Simulation summary

RPBE predicts that Cu self-diffusion in bulk Cu (remark: the same calculation in r2SCAN missed its lab check) has a formation energy of the Cu vacancy of 1.01 eV and a formation energy of the Cu self-interstitial of 3.05 eV.